formula; symmetry; functional; modulus of rigidity [GPa]; E [GPa]; Poisson coefficient; D_calc [g/cm3]; incompressibility K [GPa]; universal elastic anisotropy (A_U)
Mg6PdAu5; Immm, no. 71; DFT (r2SCAN); 34.0; 91.2; 0.34; 9.97; 94.8; 2.6